Q: What does r2SCAN molecular dynamics give for one impact of a neutral 25 eV Ar atom on Si(100)-(2×1):Br with one Br per dimer Si atom (incident along the normal, aimed at a point 0.1 Å from the highest Si atom, on a line that passes 0.77 Å from Br 2.1 Å above the top and 0.10 Å from Si at the top, slab at 0 K, at the moment of the greatest force on the projectile) (remark: one trajectory, not a mean)?
A: The force experienced by the projectile is 38.7 eV/Å, the projectile distance to the closest bromine atom is 1.66 Å, the projectile depth coordinate measured from the host's highest atom (positive into the solid) is -3.33 Å and the E_kin,proj is 6.71 eV.